Calculated properties

According to r²SCAN+D3(BJ), trigonal Nb3TeI7 in P3m1, no. 156 has a calculated bandgap energy of 0.63 eV.

According to PBEsol+D3(BJ), cubic magnesium methanide in Fm-3m, no. 225 (-0.75% isotropic strain within the (001) plane) (remark: doubtful) has an electron effective mass m* of 0.25 m_0.

At the r2SCAN meta-GGA level, hexagonal AuTi4AsP2 in P-6m2, no. 187 shows a formation energy of -1.00 eV/atom.

According to WC, PtCuF4 in Immm has an average DOS within approximately ±0.2 eV of the Fermi level of 0.845 states/eV per atom.